low-density amorphous structure of InGaZnO4 at 4.75 grams per cubic centimetre, O atom (bonded to 2 In and 2 Zn; 3.41 Å from the defect) at an O vacancy (charge +2; the missing O was bonded to 3 In; nearest metals In at 2.2 Å, In at 2.3 Å, In at 2.6 Å, Ga at 3.3 Å and Zn at 3.7 Å) | r2SCAN (remark: not checked against measurements; a learned potential made the glass; includes a lasting rearrangement of the glass; without the cell's charged background, about 0.2 eV higher per unit of positive charge; with the core hole its sign may differ) | initial-state O 1s binding-energy shift (relative to its element's mean in the defect-free film) 0.18 eV | initial-state O 1s binding-energy shift (relative to the same atom without the defect) 0.29 eV